First-principles data

- Al₂SiO₅ (space group Pnnm), temperature: 300: Boltzmann equation in PET-OMAD, on a structure that the potential relaxed and DFT didn't mean lattice thermal conductivity at 300 K by the Boltzmann equation in a learned potential 10.78 W/(m K), lattice thermal conductivity in its best direction at 300 K by the Boltzmann equation in a learned potential 12.96 W/(m K), lattice thermal conductivity in its worst direction at 300 K by the Boltzmann equation in a learned potential 7.60 W/(m K), ratio of the best direction's lattice thermal conductivity to the worst's at 300 K by the Boltzmann equation in a learned potential 1.71, mean lattice thermal conductivity with one isotope of each element at 300 K by the Boltzmann equation in a learned potential 10.80 W/(m K), mean width of the phonons, as a share of their frequency, at 300 K by the Boltzmann equation in a learned potential 1.55 % [measured: thermal conductivity = 11 W/(m K) (andalusite, 273 K)]
- Y₂O₂S (yttrium oxysulfide) (space group P6₃/mmc), temperature: 300: Boltzmann equation in PET-MAD, on a structure that the potential relaxed and DFT didn't mean lattice thermal conductivity at 300 K by the Boltzmann equation in a learned potential 12.84 W/(m K), lattice thermal conductivity in its best direction at 300 K by the Boltzmann equation in a learned potential 14.62 W/(m K), lattice thermal conductivity in its worst direction at 300 K by the Boltzmann equation in a learned potential 9.29 W/(m K), ratio of the best direction's lattice thermal conductivity to the worst's at 300 K by the Boltzmann equation in a learned potential 1.57, mean lattice thermal conductivity with one isotope of each element at 300 K by the Boltzmann equation in a learned potential 12.95 W/(m K), mean width of the phonons, as a share of their frequency, at 300 K by the Boltzmann equation in a learned potential 1.12 %
- Ga₂NaON (space group R3m), temperature: 300: Boltzmann equation in PET-MAD, on a structure that the potential relaxed and DFT didn't mean lattice thermal conductivity at 300 K by the Boltzmann equation in a learned potential 7.14 W/(m K), lattice thermal conductivity in its best direction at 300 K by the Boltzmann equation in a learned potential 9.13 W/(m K), lattice thermal conductivity in its worst direction at 300 K by the Boltzmann equation in a learned potential 3.16 W/(m K), ratio of the best direction's lattice thermal conductivity to the worst's at 300 K by the Boltzmann equation in a learned potential 2.89, mean lattice thermal conductivity with one isotope of each element at 300 K by the Boltzmann equation in a learned potential 7.21 W/(m K), mean width of the phonons, as a share of their frequency, at 300 K by the Boltzmann equation in a learned potential 2.76 %
- CuLaO₂ (space group R3̄m), temperature: 300, grain: 20: Boltzmann equation in PET-MAD, on a structure that the potential relaxed and DFT didn't mean lattice thermal conductivity at 300 K by the Boltzmann equation in a learned potential 14.50 W/(m K), lattice thermal conductivity in its best direction at 300 K by the Boltzmann equation in a learned potential 15.81 W/(m K), lattice thermal conductivity in its worst direction at 300 K by the Boltzmann equation in a learned potential 13.84 W/(m K), ratio of the best direction's lattice thermal conductivity to the worst's at 300 K by the Boltzmann equation in a learned potential 1.14, mean lattice thermal conductivity with one isotope of each element at 300 K by the Boltzmann equation in a learned potential 14.55 W/(m K), mean width of the phonons, as a share of their frequency, at 300 K by the Boltzmann equation in a learned potential 2.68 %
- Ga₂ZnGeN₄ (space group I4̄2m), temperature: 300: Boltzmann equation in PET-MAD, on a structure that the potential relaxed and DFT didn't mean lattice thermal conductivity at 300 K by the Boltzmann equation in a learned potential 90.76 W/(m K), lattice thermal conductivity in its best direction at 300 K by the Boltzmann equation in a learned potential 92.06 W/(m K), lattice thermal conductivity in its worst direction at 300 K by the Boltzmann equation in a learned potential 90.11 W/(m K), ratio of the best direction's lattice thermal conductivity to the worst's at 300 K by the Boltzmann equation in a learned potential 1.02, mean lattice thermal conductivity with one isotope of each element at 300 K by the Boltzmann equation in a learned potential 101.56 W/(m K), mean width of the phonons, as a share of their frequency, at 300 K by the Boltzmann equation in a learned potential 0.39 %
- Pd₄NiO₅ (space group P4₂/m), temperature: 300: Boltzmann equation in PET-OMat, on a structure that the potential relaxed and DFT didn't mean lattice thermal conductivity at 300 K by the Boltzmann equation in a learned potential 43.75 W/(m K), lattice thermal conductivity in its best direction at 300 K by the Boltzmann equation in a learned potential 48.69 W/(m K), lattice thermal conductivity in its worst direction at 300 K by the Boltzmann equation in a learned potential 41.28 W/(m K), ratio of the best direction's lattice thermal conductivity to the worst's at 300 K by the Boltzmann equation in a learned potential 1.18, mean lattice thermal conductivity with one isotope of each element at 300 K by the Boltzmann equation in a learned potential 47.80 W/(m K), mean width of the phonons, as a share of their frequency, at 300 K by the Boltzmann equation in a learned potential 0.45 %
- Cd2Sn3O8 (space group P63mc), temperature: 300: Boltzmann equation in PET-MAD, on a structure that the potential relaxed and DFT didn't mean lattice thermal conductivity at 300 K by the Boltzmann equation in a learned potential 6.02 W/(m K), lattice thermal conductivity in its best direction at 300 K by the Boltzmann equation in a learned potential 7.11 W/(m K), lattice thermal conductivity in its worst direction at 300 K by the Boltzmann equation in a learned potential 3.83 W/(m K), ratio of the best direction's lattice thermal conductivity to the worst's at 300 K by the Boltzmann equation in a learned potential 1.86, mean lattice thermal conductivity with one isotope of each element at 300 K by the Boltzmann equation in a learned potential 6.14 W/(m K), mean width of the phonons, as a share of their frequency, at 300 K by the Boltzmann equation in a learned potential 1.58 %
- CdV2O6 (space group C2/m), temperature: 300: Boltzmann equation in PET-MAD, on a structure that the potential relaxed and DFT didn't mean lattice thermal conductivity at 300 K by the Boltzmann equation in a learned potential 4.00 W/(m K), lattice thermal conductivity in its best direction at 300 K by the Boltzmann equation in a learned potential 6.51 W/(m K), lattice thermal conductivity in its worst direction at 300 K by the Boltzmann equation in a learned potential 2.39 W/(m K), ratio of the best direction's lattice thermal conductivity to the worst's at 300 K by the Boltzmann equation in a learned potential 2.72, mean lattice thermal conductivity with one isotope of each element at 300 K by the Boltzmann equation in a learned potential 4.01 W/(m K), mean width of the phonons, as a share of their frequency, at 300 K by the Boltzmann equation in a learned potential 3.43 %
- Cu₂PbO₂ (space group C2/c), temperature: 300: Boltzmann equation in PET-MAD, on a structure that the potential relaxed and DFT didn't mean lattice thermal conductivity at 300 K by the Boltzmann equation in a learned potential 3.08 W/(m K), lattice thermal conductivity in its best direction at 300 K by the Boltzmann equation in a learned potential 3.62 W/(m K), lattice thermal conductivity in its worst direction at 300 K by the Boltzmann equation in a learned potential 2.67 W/(m K), ratio of the best direction's lattice thermal conductivity to the worst's at 300 K by the Boltzmann equation in a learned potential 1.35, mean lattice thermal conductivity with one isotope of each element at 300 K by the Boltzmann equation in a learned potential 3.10 W/(m K), mean width of the phonons, as a share of their frequency, at 300 K by the Boltzmann equation in a learned potential 2.17 %
- ZnSiP₂ (zinc silicon phosphide) (space group I4̄2d), temperature: 300: Boltzmann equation in PET-MAD, on a structure that the potential relaxed and DFT didn't mean lattice thermal conductivity at 300 K by the Boltzmann equation in a learned potential 25.82 W/(m K), lattice thermal conductivity in its best direction at 300 K by the Boltzmann equation in a learned potential 26.43 W/(m K), lattice thermal conductivity in its worst direction at 300 K by the Boltzmann equation in a learned potential 24.60 W/(m K), ratio of the best direction's lattice thermal conductivity to the worst's at 300 K by the Boltzmann equation in a learned potential 1.07, mean lattice thermal conductivity with one isotope of each element at 300 K by the Boltzmann equation in a learned potential 26.82 W/(m K), mean width of the phonons, as a share of their frequency, at 300 K by the Boltzmann equation in a learned potential 0.70 %
- Cs₂Si₂Te₂S₃ (space group C2/c), temperature: 300: Boltzmann equation in PET-MAD, on a structure that the potential relaxed and DFT didn't mean lattice thermal conductivity at 300 K by the Boltzmann equation in a learned potential 0.22 W/(m K), lattice thermal conductivity in its best direction at 300 K by the Boltzmann equation in a learned potential 0.27 W/(m K), lattice thermal conductivity in its worst direction at 300 K by the Boltzmann equation in a learned potential 0.17 W/(m K), ratio of the best direction's lattice thermal conductivity to the worst's at 300 K by the Boltzmann equation in a learned potential 1.64, mean lattice thermal conductivity with one isotope of each element at 300 K by the Boltzmann equation in a learned potential 0.22 W/(m K), mean width of the phonons, as a share of their frequency, at 300 K by the Boltzmann equation in a learned potential 4.31 %
- Mg2HgCdS4 (space group R3m), temperature: 300: Boltzmann equation in PET-MAD, on a structure that the potential relaxed and DFT didn't mean lattice thermal conductivity at 300 K by the Boltzmann equation in a learned potential 3.50 W/(m K), lattice thermal conductivity in its best direction at 300 K by the Boltzmann equation in a learned potential 4.84 W/(m K), lattice thermal conductivity in its worst direction at 300 K by the Boltzmann equation in a learned potential 0.83 W/(m K), ratio of the best direction's lattice thermal conductivity to the worst's at 300 K by the Boltzmann equation in a learned potential 5.80, mean lattice thermal conductivity with one isotope of each element at 300 K by the Boltzmann equation in a learned potential 3.60 W/(m K), mean width of the phonons, as a share of their frequency, at 300 K by the Boltzmann equation in a learned potential 3.63 %
- Be₂SiS₄ (space group P4̄), temperature: 300: Boltzmann equation in PET-MAD, on a structure that the potential relaxed and DFT didn't mean lattice thermal conductivity at 300 K by the Boltzmann equation in a learned potential 10.92 W/(m K), mean lattice thermal conductivity with one isotope of each element at 300 K by the Boltzmann equation in a learned potential 11.35 W/(m K), mean width of the phonons, as a share of their frequency, at 300 K by the Boltzmann equation in a learned potential 0.46 %, share of the lattice thermal conductivity that is tunnelling between modes at 300 K by the Boltzmann equation in a learned potential 5.05 %, share of the heat-carrying phonons' scattering that is by four-phonon collisions at 300 K by the Boltzmann equation in a learned potential 7.0 %, free path beyond which half of the heat is carried at 300 K by the Boltzmann equation in a learned potential 41.4 nm
- MgCu₅Ge₂O₈ (space group C2/m), temperature: 300: Boltzmann equation in PET-MAD, on a structure that the potential relaxed and DFT didn't mean lattice thermal conductivity at 300 K by the Boltzmann equation in a learned potential 14.09 W/(m K), mean lattice thermal conductivity with one isotope of each element at 300 K by the Boltzmann equation in a learned potential 14.54 W/(m K), mean width of the phonons, as a share of their frequency, at 300 K by the Boltzmann equation in a learned potential 1.50 %, share of the lattice thermal conductivity that is tunnelling between modes at 300 K by the Boltzmann equation in a learned potential 3.00 %, share of the heat-carrying phonons' scattering that is by four-phonon collisions at 300 K by the Boltzmann equation in a learned potential 14.0 %, free path beyond which half of the heat is carried at 300 K by the Boltzmann equation in a learned potential 58.5 nm
- MgTe (space group P63mc), temperature: 300: Boltzmann equation in PET-MAD, on a structure that the potential relaxed and DFT didn't mean lattice thermal conductivity at 300 K by the Boltzmann equation in a learned potential 14.00 W/(m K), lattice thermal conductivity in its best direction at 300 K by the Boltzmann equation in a learned potential 16.38 W/(m K), lattice thermal conductivity in its worst direction at 300 K by the Boltzmann equation in a learned potential 12.81 W/(m K), ratio of the best direction's lattice thermal conductivity to the worst's at 300 K by the Boltzmann equation in a learned potential 1.28, mean lattice thermal conductivity with one isotope of each element at 300 K by the Boltzmann equation in a learned potential 14.58 W/(m K), mean width of the phonons, as a share of their frequency, at 300 K by the Boltzmann equation in a learned potential 1.10 %
- InZn₂HgCu₃SiTe₈ (space group P4̄), temperature: 300: Boltzmann equation in PET-MAD, on a structure that the potential relaxed and DFT didn't mean lattice thermal conductivity at 300 K by the Boltzmann equation in a learned potential 3.04 W/(m K), lattice thermal conductivity in its best direction at 300 K by the Boltzmann equation in a learned potential 3.22 W/(m K), lattice thermal conductivity in its worst direction at 300 K by the Boltzmann equation in a learned potential 2.67 W/(m K), ratio of the best direction's lattice thermal conductivity to the worst's at 300 K by the Boltzmann equation in a learned potential 1.21, mean lattice thermal conductivity with one isotope of each element at 300 K by the Boltzmann equation in a learned potential 3.08 W/(m K), mean width of the phonons, as a share of their frequency, at 300 K by the Boltzmann equation in a learned potential 1.62 %
- CuSi₂BAs₄ (space group I4̄), temperature: 300: Boltzmann equation in PET-MAD, on a structure that the potential relaxed and DFT didn't mean lattice thermal conductivity at 300 K by the Boltzmann equation in a learned potential 26.10 W/(m K), lattice thermal conductivity in its best direction at 300 K by the Boltzmann equation in a learned potential 27.86 W/(m K), lattice thermal conductivity in its worst direction at 300 K by the Boltzmann equation in a learned potential 22.58 W/(m K), ratio of the best direction's lattice thermal conductivity to the worst's at 300 K by the Boltzmann equation in a learned potential 1.23, mean lattice thermal conductivity with one isotope of each element at 300 K by the Boltzmann equation in a learned potential 26.43 W/(m K), mean width of the phonons, as a share of their frequency, at 300 K by the Boltzmann equation in a learned potential 0.60 %
- SrMg2TeO6 (space group C2/m), temperature: 300: Boltzmann equation in PET-MAD, on a structure that the potential relaxed and DFT didn't mean lattice thermal conductivity at 300 K by the Boltzmann equation in a learned potential 7.71 W/(m K), lattice thermal conductivity in its best direction at 300 K by the Boltzmann equation in a learned potential 9.93 W/(m K), lattice thermal conductivity in its worst direction at 300 K by the Boltzmann equation in a learned potential 5.63 W/(m K), ratio of the best direction's lattice thermal conductivity to the worst's at 300 K by the Boltzmann equation in a learned potential 1.76, mean lattice thermal conductivity with one isotope of each element at 300 K by the Boltzmann equation in a learned potential 7.84 W/(m K), mean width of the phonons, as a share of their frequency, at 300 K by the Boltzmann equation in a learned potential 1.45 %
- MgBe2Cl6 (space group Pbcn), temperature: 300: Boltzmann equation in PET-MAD, on a structure that the potential relaxed and DFT didn't mean lattice thermal conductivity at 300 K by the Boltzmann equation in a learned potential 1.13 W/(m K), lattice thermal conductivity in its best direction at 300 K by the Boltzmann equation in a learned potential 1.51 W/(m K), lattice thermal conductivity in its worst direction at 300 K by the Boltzmann equation in a learned potential 0.91 W/(m K), ratio of the best direction's lattice thermal conductivity to the worst's at 300 K by the Boltzmann equation in a learned potential 1.65, mean lattice thermal conductivity with one isotope of each element at 300 K by the Boltzmann equation in a learned potential 1.14 W/(m K), mean width of the phonons, as a share of their frequency, at 300 K by the Boltzmann equation in a learned potential 3.76 %
- BaLi₂S₂ (space group I4/mmm), temperature: 300: Boltzmann equation in PET-MAD, on a structure that the potential relaxed and DFT didn't mean lattice thermal conductivity at 300 K by the Boltzmann equation in a learned potential 4.37 W/(m K), lattice thermal conductivity in its best direction at 300 K by the Boltzmann equation in a learned potential 4.87 W/(m K), lattice thermal conductivity in its worst direction at 300 K by the Boltzmann equation in a learned potential 3.37 W/(m K), ratio of the best direction's lattice thermal conductivity to the worst's at 300 K by the Boltzmann equation in a learned potential 1.44, mean lattice thermal conductivity with one isotope of each element at 300 K by the Boltzmann equation in a learned potential 4.53 W/(m K), mean width of the phonons, as a share of their frequency, at 300 K by the Boltzmann equation in a learned potential 2.43 %
- Y₂La₂Ag₄Tl₂Te₉ (space group C2/m), temperature: 300: Boltzmann equation in PET-MAD, on a structure that the potential relaxed and DFT didn't mean lattice thermal conductivity at 300 K by the Boltzmann equation in a learned potential 0.39 W/(m K), lattice thermal conductivity in its best direction at 300 K by the Boltzmann equation in a learned potential 0.59 W/(m K), lattice thermal conductivity in its worst direction at 300 K by the Boltzmann equation in a learned potential 0.28 W/(m K), ratio of the best direction's lattice thermal conductivity to the worst's at 300 K by the Boltzmann equation in a learned potential 2.15, mean lattice thermal conductivity with one isotope of each element at 300 K by the Boltzmann equation in a learned potential 0.39 W/(m K), mean width of the phonons, as a share of their frequency, at 300 K by the Boltzmann equation in a learned potential 5.41 %
- PtPdAg₂S₄ (space group C2/m), temperature: 300: Boltzmann equation in PET-MAD, on a structure that the potential relaxed and DFT didn't mean lattice thermal conductivity at 300 K by the Boltzmann equation in a learned potential 6.71 W/(m K), lattice thermal conductivity in its best direction at 300 K by the Boltzmann equation in a learned potential 9.73 W/(m K), lattice thermal conductivity in its worst direction at 300 K by the Boltzmann equation in a learned potential 2.60 W/(m K), ratio of the best direction's lattice thermal conductivity to the worst's at 300 K by the Boltzmann equation in a learned potential 3.74, mean lattice thermal conductivity with one isotope of each element at 300 K by the Boltzmann equation in a learned potential 6.85 W/(m K), mean width of the phonons, as a share of their frequency, at 300 K by the Boltzmann equation in a learned potential 2.18 %
- MgTiB2O6 (space group R-3), temperature: 300: Boltzmann equation in PET-MAD, on a structure that the potential relaxed and DFT didn't mean lattice thermal conductivity at 300 K by the Boltzmann equation in a learned potential 10.89 W/(m K), lattice thermal conductivity in its best direction at 300 K by the Boltzmann equation in a learned potential 12.13 W/(m K), lattice thermal conductivity in its worst direction at 300 K by the Boltzmann equation in a learned potential 8.39 W/(m K), ratio of the best direction's lattice thermal conductivity to the worst's at 300 K by the Boltzmann equation in a learned potential 1.45, mean lattice thermal conductivity with one isotope of each element at 300 K by the Boltzmann equation in a learned potential 11.15 W/(m K), mean width of the phonons, as a share of their frequency, at 300 K by the Boltzmann equation in a learned potential 1.15 %
- HgGe₄O₂N₄ (space group P6̄), temperature: 300: Boltzmann equation in PET-MAD, on a structure that the potential relaxed and DFT didn't mean lattice thermal conductivity at 300 K by the Boltzmann equation in a learned potential 8.35 W/(m K), lattice thermal conductivity in its best direction at 300 K by the Boltzmann equation in a learned potential 20.91 W/(m K), lattice thermal conductivity in its worst direction at 300 K by the Boltzmann equation in a learned potential 2.07 W/(m K), ratio of the best direction's lattice thermal conductivity to the worst's at 300 K by the Boltzmann equation in a learned potential 10.10, mean lattice thermal conductivity with one isotope of each element at 300 K by the Boltzmann equation in a learned potential 8.96 W/(m K), mean width of the phonons, as a share of their frequency, at 300 K by the Boltzmann equation in a learned potential 7.62 %